Computed values

When Ta3SeS8 [P21/m] is calculated with vdW-DF-cx, the formation energy from the elements is -0.91 eV per atom.